With PBEsol, we obtain for NaKTeBr2Cl4 in No. 5 a mean electronic relative permittivity of 3.205 and a long-wavelength refractive index (mean over directions) of 1.790.